DFT results

* Rb2Sn2O3 (R-3m), (0001) surface, another cut: vdW-DF-cx (remark: may be polar) surface energy 0.52 J/m2
* palmierite-type Ba3V2O8: r2SCAN density 5.16 g/cm³, energy above competing phases -141 meV/atom, cohesive energy 6.08 eV/atom [experiment: density = 5.14 g/cm³ (hexagonal, 298 K)]